## the gas-phase ligand exchange HfF4 + AlH3 → HfHF3 + AlH2F
ωB97M-V//ωB97X-D3(BJ) results
remark: not checked against measurements
reaction enthalpy ΔH$_{r}$ (298 K): 24.3 kJ/mol
reaction Gibbs energy Δ$_{r}$G at 100 °C and 1 bar: 15.2 kJ/mol
reaction Gibbs energy Δ$_{r}$G at 200 °C and 1 bar: 12.8 kJ/mol
reaction Gibbs energy Δ$_{r}$G at 300 °C and 1 bar: 10.5 kJ/mol
reaction Gibbs energy Δ$_{r}$G at 400 °C and 1 bar: 8.1 kJ/mol

## gas-phase reaction AlH2(dmap) → AlH(dmap) + H, dmap: 1-dimethylamino-2-propoxide
ωB97M(2)//PBE0-D3(BJ) results
remark: not checked against measurements
heat of reaction, ΔH, at 298 K: 373.3 kJ/mol

## gas-phase reaction GaH2(SiH3) → GaH + SiH4
PBE0-D3(BJ) results
remark: not checked against measurements
ΔrH(298 K): 83.2 kJ/mol
entropy change of the reaction at 298 K and 1 bar: 96 J/(mol K)

## the gas-phase ligand exchange Cu(Me-amd) + AlCl3 → CuCl + Al(Me-amd)Cl2, Me-amd: N,N'-dimethylacetamidinate
ωB97M-V//ωB97X-D3(BJ) results
remark: not checked against measurements
reaction enthalpy ΔH$_{r}$ (298 K): -145.9 kJ/mol
reaction Gibbs energy Δ$_{r}$G at 100 °C and 1 bar: -140.4 kJ/mol
reaction Gibbs energy Δ$_{r}$G at 200 °C and 1 bar: -138.0 kJ/mol
reaction Gibbs energy Δ$_{r}$G at 300 °C and 1 bar: -135.4 kJ/mol
reaction Gibbs energy Δ$_{r}$G at 400 °C and 1 bar: -132.8 kJ/mol

## gas-phase reaction SiCl4 + H2S → SiCl3(SH) + HCl
CCSD(T)//PBE0-D3(BJ) results
remark: not checked against measurements
ΔrH(298 K): 32.3 kJ/mol

## gas-phase reaction Al(N(CH3)2)2F → Al(N(CH3)2)2 + F
ωB97M-V//PBE0-D3(BJ) results
remark: not checked against measurements
heat of reaction, ΔH, at 298 K: 672.2 kJ/mol

## the gas-phase reaction Ni(EtCp)2 → Ni(cyclo[C(CH2)CHCHCHCH])(EtCp) + CH3
r2SCAN-D4//PBE0-D3(BJ) results
remark: not checked against measurements
heat of reaction, ΔH, at 298 K: 248.4 kJ/mol

## gas-phase protolysis Ir(C2H4)2Cp + HI → Ir(C2H4)2I + CpH
PW6B95-D3(BJ)//ωB97X-D3(BJ) results
remark: the same calculation in ωB97M-V missed its lab check on transition metals' reaction enthalpies
reaction enthalpy ΔH$_{r}$ (298 K): 90.4 kJ/mol

## gas-phase reaction Al(N(CH3)2)2(CH3) → Al(N(CH3)2)(CH3) + N(CH3)2
ωB97M-V//PBE0-D3(BJ) results
remark: not checked against measurements
heat of reaction, ΔH, at 298 K: 391.1 kJ/mol

## the gas-phase reaction Zn(iPr-amd)(C2H5) → Zn(C2H5) + iPr-amd, iPr-amd: N,N'-diisopropylacetamidinate
r2SCAN-D4//PBE0-D3(BJ) results
remark: not checked against measurements
heat of reaction, ΔH, at 298 K: 338.4 kJ/mol

## protonolysis reaction SiH$_{2}$Cl$_{2}$(g) + HCOOH(g) → SiH$_{2}$ClOCHO(g) + HCl(g)
PW6B95-D3(BJ)//ωB97X-D3(BJ) results
reaction enthalpy ΔH$_{r}$ (298 K): 7.1 kJ/mol

## gas-phase reaction Si(NMe2)3(StBu) → Si(NMe2)3(SH) + Me2C=CH2
ωB97M(2)//PBE0-D3(BJ) results
remark: not checked against measurements
ΔrH(298 K): 69.4 kJ/mol

## gas-phase reaction TaHCl4 → TaCl3 + HCl
PBE0-D3(BJ) results
remark: not checked against measurements; a ground state's spin is unsure
ΔrH(298 K): 244.9 kJ/mol
entropy change of the reaction at 298 K and 1 bar: 148 J/(mol K)

## the gas-phase ligand exchange Rh(C2H4)2(acac) + Al(CH3)3 → Rh(C2H4)2(CH3) + Al(acac)(CH3)2, acac: acetylacetonate
ωB97M-V//ωB97X-D3(BJ) results
remark: not checked against measurements
reaction enthalpy ΔH$_{r}$ (298 K): -83.7 kJ/mol
reaction Gibbs energy Δ$_{r}$G at 100 °C and 1 bar: -87.5 kJ/mol
reaction Gibbs energy Δ$_{r}$G at 200 °C and 1 bar: -89.4 kJ/mol
reaction Gibbs energy Δ$_{r}$G at 300 °C and 1 bar: -91.5 kJ/mol
reaction Gibbs energy Δ$_{r}$G at 400 °C and 1 bar: -93.7 kJ/mol

## the gas-phase reaction Ni(acac)2 + HF → NiF(acac) + Hacac, acac: acetylacetonato
PBE0-D3(BJ) results
remark: not checked against measurements; a ground state's spin is unsure
ΔrH(298 K): 69.2 kJ/mol
entropy change of the reaction at 298 K and 1 bar: 92 J/(mol K)

## gas-phase reaction Ti(OMe)4 + SiH4 → TiH(OMe)3 + SiH3(OMe)
PBE0-D3(BJ) results
remark: not checked against measurements
ΔrH(298 K): 67.2 kJ/mol
entropy change of the reaction at 298 K and 1 bar: 24 J/(mol K)

## gas-phase reaction Ga(NEtMe)3 → Ga(NHMe)(NEtMe)2 + C2H4
ωB97M-V//PBE0-D3(BJ) results
remark: not checked against measurements
ΔrH(298 K): 77.5 kJ/mol
Gibbs energy change on reaction at 298 K and 1 bar: 25 kJ/mol
Gibbs energy change on reaction at 500 K and 1 bar: -11 kJ/mol
Gibbs energy change on reaction at 700 K and 1 bar: -47 kJ/mol

## the gas-phase reaction CH3CH2C(O)CHCHCCH → CHCCHCHCO + C2H5
r2SCAN+rVV10//PBE0-D3(BJ) results
heat of reaction, ΔH, at 298 K: 277.0 kJ/mol

## gas-phase reaction Rh(EtCp)(cod) → Rh(CH3)(cod) + cyclo[C(CH2)CHCHCHCH], cod: 1,5-cyclooctadiene
ωB97M(2)//PBE0-D3(BJ) results
remark: not checked against measurements
heat of reaction, ΔH, at 298 K: 348.3 kJ/mol

## gas-phase reaction Al(C2H5)2(MeCp) → Al(MeCp) + CH3CH2CH2CH3
rev-vdW-DF2//PBE0-D3(BJ) results
remark: not checked against measurements
heat of reaction, ΔH, at 298 K: 6.2 kJ/mol

## the gas-phase oxidative addition Rh(C2H4)Cp + Si2H6 → Rh(C2H4)(SiH3)2Cp
r2SCAN-D4//ωB97X-D3(BJ) results
remark: the same calculation in ωB97M-V missed its lab check on transition metals' reaction enthalpies
reaction enthalpy ΔH$_{r}$ (298 K): -233.5 kJ/mol

## gas-phase reaction SiCl3(CH2CH2CH3) + Si(OOH)(OSiH3)3 → Si(OSiH3)3(OOSiCl2(CH2CH2CH3)) + HCl, second reactant: a molecular model of a hydroperoxide; surface modeled: silica
ωB97M-V//ωB97X-D3(BJ) results
remark: not checked against measurements
reaction enthalpy ΔH$_{r}$ (298 K): -15.6 kJ/mol
reaction Gibbs energy Δ$_{r}$G at 100 °C and 1 bar: 6.1 kJ/mol
reaction Gibbs energy Δ$_{r}$G at 200 °C and 1 bar: 12.7 kJ/mol
reaction Gibbs energy Δ$_{r}$G at 300 °C and 1 bar: 19.3 kJ/mol
reaction Gibbs energy Δ$_{r}$G at 400 °C and 1 bar: 26.0 kJ/mol

## gas-phase reaction Mo(N(CH3)2)4 → Mo(CH3NCH2)(N(CH3)2)2 + HN(CH3)2
CCSD(T)//PBE0-D3(BJ) results
remark: not checked against measurements
heat of reaction, ΔH, at 298 K: 157.1 kJ/mol

## gas-phase reaction Ir(MeCp)(chd) → IrH(chd) + cyclo[C(CH2)CHCHCHCH], chd: 1,3-cyclohexadiene
rev-vdW-DF2//PBE0-D3(BJ) results
remark: not checked against measurements
heat of reaction, ΔH, at 298 K: 334.4 kJ/mol